AM05 gives HfWSi2C4 [P3m1, trigonal] a density of states within about 0.2 eV of the Fermi level of 0.321 states/eV per atom.